Simulation summary

When Ti$_{2}$Os in P$\bar{3}$m1, no. 164 is calculated with SCAN (remark: doubtful: it includes the strain energy of another functional's geometry), the formation energy from the elements is -0.7 eV/atom.

When ZrTa$_{3}$Al$_{2}$ in Fmm2, no. 42 is calculated with WC (remark: doubtful: it includes the strain energy of another functional's geometry), the formation energy from the elements is -0.2 eV/atom.

We ran WC on NaKSeS in P3m1, no. 156 and found that its formation energy from the elements is -0.8 eV/atom.

We ran HSE06+D3(BJ) on Bi8Te9S3 in Pm and found that its formation energy from the elements is -0.3 eV/atom.

When Mg$_{2}$CdZnO$_{4}$ in P$\bar{4}$2m, no. 111 is calculated with r²SCAN+D3(BJ)-ATM, the formation energy from the elements is -2.1 eV/atom.

We ran rev-vdW-DF2 on CaZrPt2Al in I-4m2 (remark: doubtful: it includes the strain energy of another functional's geometry) and found that its formation energy from the elements is -0.9 eV/atom.

We ran LDA on VMoSiGe$_{3}$ in Cm, no. 8 (remark: doubtful: it includes the strain energy of another functional's geometry) and found that its formation energy from the elements is -0.3 eV/atom.

We ran r²SCAN on Mn$_{4}$FeNi$_{3}$ in Fmm2, no. 42 (remark: doubtful: the cell isn't fully relaxed) and found that its formation energy from the elements is 0.0 eV/atom.

When MgSn$_{2}$WO$_{6}$ in R3, no. 146 is calculated with HSE06 (remark: doubtful), the formation energy from the elements is -1.8 eV/atom.

We ran r²SCAN on W2CuPt in P4/mmm and found that its formation energy from the elements is 0.1 eV/atom.

We ran MACE-MPA-0 (machine-learned potential) on La$_{2}$RuSe in R$\bar{3}$m, no. 166 and found that its formation energy from the elements is -1.0 eV/atom.

When AgBPbO$_{4}$ in I$\bar{4}$, no. 82 is calculated with PBEsol+D3(BJ) (remark: doubtful: it includes the strain energy of another functional's geometry), the formation energy from the elements is -1.2 eV/atom.

When WPt in Pmma is calculated with RPA@r²SCAN (remark: doubtful: it includes the strain energy of another functional's geometry), the formation energy from the elements is -0.3 eV/atom.

We ran r²SCAN+SOC on Cs$_{2}$AcLaS$_{4}$ in P2/m, no. 10 and found that its formation energy from the elements is -2.2 eV/atom.

When Tl$_{2}$HfBr$_{2}$I$_{4}$ in C2/m, no. 12 is calculated with LAK (remark: doubtful: it includes the strain energy of another functional's geometry), the formation energy from the elements is -1.3 eV/atom.

When Cd4SeSPo2 in I-4 is calculated with r²SCAN, the formation energy from the elements is -0.6 eV/atom.

When TiNbVW in F$\bar{4}$3m, no. 216 is calculated with HSE06, the formation energy from the elements is 0.1 eV/atom.

When Y$_{3}$Tl$_{3}$S$_{3}$TeSe$_{2}$ in Cm, no. 8 is calculated with HSE06, the formation energy from the elements is -1.6 eV/atom.

When ScGa$_{2}$AlO$_{6}$ in R$\bar{3}$, no. 148 is calculated with RPA@r²SCAN, the formation energy from the elements is -2.8 eV/atom.

When Mo3Au2 in I4/mmm is calculated with PET-OMAD-S (machine-learned potential), the formation energy from the elements is 0.1 eV/atom.

We ran HSE06 on MgPtZnIn in F$\bar{4}$3m, no. 216 and found that its formation energy from the elements is -0.4 eV/atom.

We ran BEEF-vdW on Zr$_{2}$TiTe$_{2}$ in Cmcm, no. 63 and found that its formation energy from the elements is -0.6 eV/atom.

We ran rSCAN on Zn$_{2}$Ga in P$\bar{3}$m1, no. 164 and found that its formation energy from the elements is 0.1 eV/atom.

We ran PBEsol on AgAlSe$_{2}$ in Pmn2$_{1}$, no. 31 and found that its formation energy from the elements is -0.5 eV/atom.

We ran RPA@r²SCAN on Mo2CoB2 in Immm and found that its formation energy from the elements is -0.5 eV/atom.

When WVS3Te in P3m1 is calculated with SCAN+rVV10, the formation energy from the elements is -0.8 eV/atom.

When TiSiC$_{2}$ in P6$_{3}$mc, no. 186 is calculated with PBEsol, the formation energy from the elements is -0.1 eV/atom.

We ran LDA on SrSnTe$_{2}$ in R$\bar{3}$m, no. 166 (remark: doubtful: it includes the strain energy of another functional's geometry) and found that its formation energy from the elements is -0.9 eV/atom.

When ZrTiPt in I4mm is calculated with r²SCAN, the formation energy from the elements is -0.7 eV/atom.

When Ba2SH2 in I4/mmm is calculated with RPA@r²SCAN, the formation energy from the elements is -1.3 eV/atom.

When CrPdFe$_{2}$Ni$_{2}$ in Imm2, no. 44 is calculated with AM05 (remark: not the ground state; doubtful: it includes the strain energy of another functional's geometry), the formation energy from the elements is 0.2 eV/atom.

When AuCoO$_{2}$ in P6$_{3}$/mmc, no. 194 is calculated with r²SCAN+rVV10 (remark: doubtful: it includes the strain energy of another functional's geometry), the formation energy from the elements is -1.0 eV/atom.